Calculated properties

monoclinic ZrO2 in P21/c, #14, C_{O}, charge -1, spin 1/2, on the O site with 4 Zr at a mean 2.21 Å, about C1 symmetry, nucleus: Zr with 6 O at 2.07 to 2.32 Å and 1 C at 2.19 Å, 2.19 Å from the atom with the most spin
functional: DD-PBE0 on HSE06 geometries
remark: this charge is never the stable one; the isotropic part is numerically unsure by about 3 MHz; the isotropic part lacks core polarization
⁹¹Zr isotropic hyperfine coupling constant: -36.0 MHz